r2SCAN with HSE06 band edges run on alpha-Si3N4, As incorporated on the N sublattice, at the 6c position, 3 × Si at ⟨d⟩ = 1.73 Å, under the growth limit most favourable to the dopant (Δμ_As = -0.09 eV, Δμ_N = -2.11 eV, zero = pure element) (remark: not converged with the cell's size; not checked against measurements) finished: formation energy with Fermi level at valence band top (charge +2) = 1.90 eV, formation energy with Fermi level at valence band top (charge +1) = 2.80 eV, formation energy with Fermi level at valence band top (charge 0) = 4.16 eV, formation energy with Fermi level at valence band top (charge -1) = 9.41 eV, formation energy with Fermi level at valence band top (charge -2) = 14.18 eV, formation energy with Fermi level in mid gap = 4.16 eV
r2SCAN with HSE06 band edges run on m-ZrO2, Cl at an interstitial site, under the most favourable growth conditions for the dopant, Δμ_Cl = -1.2 eV relative to the elemental phase (remark: a lower state may be missing; an unsure finite-size correction; not checked against measurements) finished: formation energy with Fermi level at valence band top (charge +3) = 0.90 eV
r2SCAN with HSE06 band edges run on HfO2 [Pca21], vanadium (V, which isn't a vacancy) on Hf's site, in the growth that favours it most, with chemical potentials relative to the elements of -3.9 eV for V and -7.34 eV for Hf (remark: not checked against measurements) finished: formation energy with Fermi level at valence band top (charge +1) = -1.09 eV, formation energy with Fermi level at valence band top (charge 0) = 1.02 eV, formation energy with Fermi level at valence band top (charge -1) = 3.68 eV, formation energy with Fermi level at valence band top (charge -2) = 8.15 eV, formation energy with Fermi level in mid gap = 0.64 eV
r2SCAN with HSE06 band edges run on 3C-SiC [F-43m], P on Si's site, in the growth that favours it most, with chemical potentials relative to the elements of 0 eV for P and -0.59 eV for Si (remark: not checked against measurements) finished: formation energy with Fermi level at valence band top (charge +1) = -1.39 eV, formation energy with Fermi level in mid gap = -0.28 eV